First-principles data

| formula | case | functional | remark | bond dissociation energy at 0 K [eV] |
|---|---|---|---|---|
| F atom loss from gaseous TaFCl4 to form TaCl4 | - | B2GP-PLYP-D3(BJ)//ωB97X-D3(BJ) | not checked against measurements | 5.40 |
| Cl atom loss from gaseous TiCl3I to form TiCl2I | - | CCSD(T)//ωB97X-D3(BJ) | not checked against measurements; some of this molecule's thresholds have a large triples correction | 4.00 |
| loss of OH from SnO(OH)2 to give SnO(OH) in the gas phase | - | CCSD(T)//ωB97X-D3(BJ) | not checked against measurements | 3.13 |
| F atom loss from gaseous TeO2F2 to form TeO2F | - | ωB97M-V//ωB97X-D3(BJ) | not checked against measurements; unsure, as CCSD(T) disagrees | 3.33 |
| O atom loss from gaseous MoO2S to form MoOS | - | r²SCAN-D4//ωB97X-D3(BJ) | not checked against measurements | 6.02 |
| gas-phase dissociation SiMe2(OH) → SiMe(OH) + CH3 | - | CCSD(T)//ωB97X-D3(BJ) | not checked against measurements | 2.17 |
| gas-phase dissociation Si(allyl)(OMe)3 → Si(OMe)3 + allyl | - | ωB97M-V//ωB97X-D3(BJ) | not checked against measurements | 3.53 |
| gas-phase dissociation Ir(CO)(CNMe) → Ir(CNMe) + CO | CNMe: methyl isocyanide | r²SCAN-D4//ωB97X-D3(BJ) | not checked against measurements | 2.54 |